Crystal  Symmetry  System  Theory  Remark  Calculated bandgap energy [eV]  measured
Ir2VO7  C2/c  -  r2SCAN+rVV10  -  0.00  -
Mg5CrAs4  P3m1  -  r2SCAN+rVV10  -  0.00  -
CuZr2N3  P63/mmc  -  HSE06 hybrid DFT  -  2.36  -
Ga2V4S7  C2/m  -  HSE06 hybrid DFT  -  1.43  -
GaMoO3  R-3  -  HSE06 hybrid DFT  -  3.32  -
MnFeF6  C2/c  -  r2SCAN+U  -  1.26  -
arsenious oxide  P321  -  evGW0  -  5.31  As2O3 (phase not stated): band gap = 4.0 eV (approximate value)
Li26AgBi9  P31m  -  HSE06 hybrid DFT  -  0.79  -
Pb2TiO6  P321  -  r2SCAN+rVV10  -  0.96  -
TcClF3  P-1  -  r2SCAN+rVV10  -  2.09  -
PbCdO2(OH)2  P2_1/c  -  HSE06 hybrid DFT  -  1.54  -
MgTa2Mn  C2/m  -  r2SCAN meta-GGA  -  0.00  -
chalcopyrite ZnGeSb2  I-42d  -  HSEsol  -  0.62  -
NaMgIrH6  R-3m  -  HSE06 hybrid DFT  -  4.67  -
GeO2  Fd-3m  -  DD-RSH-CAM with spin-orbit coupling  -  6.79  GeO2 (rutile, P42/mnm): band gap = 4.68 eV
SiTe2Se2  P1  -  r2SCAN+rVV10  -  0.63  -
GaHf3N5  C2/m  -  r2SCAN meta-GGA  -  0.00  -
Ni3Pd13  Amm2  -  r2SCAN meta-GGA  -  0.00  -
Ca5Bi6NiO12Cl6  Amm2  -  HSE06 hybrid DFT  -  3.68  -
Ca2SCl2  R-3m  -  HSE06 hybrid DFT  -  4.86  -
K3Ni3GeTa3O17  P3m1  -  r2SCAN meta-GGA  -  1.17  -
NaBaTaVO6  P4/nmm  -  HSE06 hybrid DFT  -  1.75  -
NaAlGe3O8  R-3m  -  HSE06 hybrid DFT  -  4.66  -
AgZn2InSe4  P-3m1  -  r2SCAN+rVV10  -  0.37  -
CoSn2Si2  P1  no spin  r2SCAN meta-GGA  -  0.00  -
ZnBe2Si3N6  C2  -  DD-RSH-CAM with spin-orbit coupling  -  5.62  -
SbCNS3F6  P-1  -  HSE06 hybrid DFT  -  1.12  -
TmPtScO5  Cm  -  r2SCAN meta-GGA  4f levels left out  1.84  -
ScIn2S4  Imma  -  r2SCAN meta-GGA  -  0.00  -
silicon diphosphate  Pa-3  -  HSE06 hybrid DFT  -  7.94  -
aluminium nitride  F-43m  -  HSE06 hybrid DFT  -  4.56  band gap = 5.34 eV (zinc blende, indirect)
Ho4TcGe  P2_1/m  no spin  r2SCAN meta-GGA  4f levels left out  0.00  -